{"formula": "Ca3Hf2O7", "sg": "#36", "xc": "r2SCAN", "formation enthalpy [eV/atom]": -3.56}
{"formula": "Sc2Ni8Al2H", "sg": "#5", "case": "no spin", "xc": "r2SCAN", "density ρ [g/cm³]": 6.43, "E_coh [eV/atom]": 4.66, "density of states at the Fermi energy [per eV per atom]": 0.526}
{"formula": "ilmenite-type ZnTiO3", "sg": "R-3", "case": "(0001) surface", "xc": "r2SCAN", "electron affinity χ from a semilocal functional [eV]": 3.09, "depth of the valence band maximum below the vacuum level in semilocal DFT [eV]": 6.58}
{"formula": "DyFe6Ge6", "sg": "#63", "xc": "r2SCAN", "density ρ [g/cm³]": 8.38, "energy relative to competing phases [meV atom⁻¹]": -2, "density of states at the Fermi energy [per eV per atom]": 0.35}